First-principles data

## H loss from adsorbed CH<sub>3</sub>CH<sub>2</sub>I to give CH<sub>2</sub>CH<sub>2</sub>I* and H* on Rh(111) after preadsorption of 1.9 C5H5 per nm², cell cross-section 1.57 nm^2
optB88-vdW//rev-vdW-DF2 results
remark: the same calculation in rev-vdW-DF2 missed its lab check on clean surfaces' barriers; any barrier to entering the layer is left out; only an estimate, as no saddle converged; further bonds break past the saddle
energy of the transition state relative to the gas-phase reactant: -0.27 eV